Compound, Symmetry, Case, Method, Theoretical electronic band gap [eV]
Sr3NiO4, I4/mmm, start: r²SCAN, GW (G₀W₀@r²SCAN), 3.48
Pt3Cu2ZnH2, P4/mmm, -, DFT-PBEsol, 0.00